Simulation summary

formula  case  functional  remark  result
amorphous SiO2 with 4.1 OH/nm²  reaction [C2F3O2]* + Hf(NMe2)4 → NMe2* + [C2F3O2]Hf(NMe2)3 (Hf(NMe2)4 = tetrakis(dimethylamido)hafnium) at a full inhibitor layer of CF3COOH (bound by CF3COOH + OH* → C2O2F3* + H2O; 3.4 per nm²), less one molecule per cell,, surface cell area 1.45 nm²  r²SCAN+rVV10  not checked against measurements; a higher saddle may lie on the way; an unconfirmed saddle; one patch of a glass that a learned potential made; the slab has a lower form  apparent activation energy relative to the separated reactants -0.64 eV; E_a from the adsorbed state 0.06 eV
hydroxylated ZrO2(-111) in the monoclinic phase, with 4.5 bridging OH/nm²  reaction O-[C5H13O2Si]* + Ru(EtCp)2 → O-Ru(EtCp)* + [C5H13O2Si]EtCp* (Ru(EtCp)2 = bis(ethylcyclopentadienyl)ruthenium) at a full inhibitor layer of trimethoxy(propyl)silane (bound by Si(nPr)(OMe)3 + H* → SiC5H13O2* + CH4O; 2.3 per nm²), less one molecule per cell,, surface cell area 1.33 nm²  rev-vdW-DF2//r²SCAN+rVV10  not checked against measurements  apparent activation energy relative to the separated reactants 2.80 eV; E_a from the adsorbed state 3.82 eV; adsorbed-product state energy with respect to the isolated reactants 2.68 eV
amorphous Si3N4 with 4.3 NH2 and 4.3 NH per nm²  reaction Mo(CO)6 → Mo(CO)5* + CO at a full inhibitor layer of 2,2,6,6-tetramethyl-3,5-heptanedione (enol) (bound by Hthd + NH2* → C11H19O2* + NH3; 1.7 per nm²), less one molecule per cell,, 1.16 nm² cell  ωB97M-V//r²SCAN+rVV10  not checked against measurements; its edge-sharing tetrahedra may be unusually reactive; one patch of a glass that a learned potential made; the reference layer relaxed to a lower form; the slab has a lower form  apparent activation energy relative to the separated reactants 0.45 eV; E_a from the adsorbed state 1.20 eV; change in transition-state energy on inhibition, inhibited minus uninhibited, most favourable site on each surface -0.12 eV; adsorbed-product state energy with respect to the isolated reactants 0.08 eV; energy of the separated products relative to the separated reactants 0.20 eV
clean Ru(0001) surface  reaction HfCp(NMe2)3 → Hf(C5H5)(NMe2)2* + NMe2* (HfCp(NMe2)3 = (cyclopentadienyl)tris(dimethylamido)hafnium) at a full inhibitor layer of benzenethiol (bound by PhSH → C6H5* + S* + ½ H2; 1.9 per nm²), surface cell area 1.57 nm²  optB88-vdW//r²SCAN+rVV10  not checked against measurements; from a constrained structure, not a true saddle; the inhibitors move aside, over an unknown barrier  apparent activation energy relative to the separated reactants 0.68 eV; E_a from the adsorbed state 1.75 eV; change in transition-state energy on inhibition, inhibited minus uninhibited, most favourable site on each surface 2.39 eV
amorphous HfO2 with 6.7 OH per nm²  reaction [C4H10O3P]H* + HfCp(NMe2)3 → [C4H10O3P]Hf(C5H5)(NMe2)2* + HNMe2 (HfCp(NMe2)3 = (cyclopentadienyl)tris(dimethylamido)hafnium) at a full inhibitor layer of butylphosphonic acid (bound by BuPO3H2 + OH* → PC4H10O3* + H2O; 3.3 per nm²), 1.19 nm² cell  HSE06-D3(BJ)//r²SCAN+rVV10  not checked against measurements; one patch of a glass that a learned potential made; the top may be a constrained point on the way into the layer  apparent activation energy relative to the separated reactants -0.65 eV
Si4O5N2 in non-crystalline form  reaction Si-O + NH3 → Si-NH2 + H-O of one molecule with one Si-O bond, lowest of all such bonds tested  PBE0-D3(BJ) on r²SCAN+rVV10 geometries  barely checked against measurements; a learned potential made the glass; probably about 0.2 eV too low, to judge by coupled cluster on molecules  relative TS energy ΔE_TS (w.r.t. the gas-phase reactant and guest-free glass) 0.15 eV
clean W(110) surface  reaction C5H14NSi* + NH3 → SiMe3(NMe2) + NH2* at a full inhibitor layer of (dimethylamino)trimethylsilane (bound by SiMe3(NMe2) → SiC5H14N* + ½ H2; 2.0 per nm²), surface cell area 1.48 nm²  rev-vdW-DF2//r²SCAN+rVV10  r2SCAN+rVV10 missed its lab check on layers' densities and losses  apparent activation energy relative to the separated reactants 0.78 eV; adsorbed-product state energy with respect to the isolated reactants -0.76 eV; energy of the separated products relative to the separated reactants 0.00 eV; energy required to desorb the gaseous product 0.76 eV
amorphous Al2O3 with 7.2 OH/nm²  reaction [C4H10O3Si]H* + MoO2Cl2 → [C4H10O3Si]MoO2Cl* + HCl at a full inhibitor layer of butyltrihydroxysilane (bound by Si(nBu)(OH)3 + OH* → SiC4H11O3* + H2O; 3.6 per nm²), less one molecule per cell,, surface cell area 1.11 nm²  ωB97M-V//r²SCAN+rVV10  not checked against measurements; an unconfirmed saddle; one patch of a glass that a learned potential made; the reference layer relaxed to a lower form; the slab has a lower form  apparent activation energy relative to the separated reactants 0.04 eV; E_a from the adsorbed state 0.98 eV